{"formula": "NiMn2Te4", "sg": "Fd-3m", "xc": "DFT-PBE", "remark": "doubtful", "lattice constant a [Å]": 11.13, "density [g/cm³]": 6.543, "mean distance to the nearest neighbour [Å]": 2.565}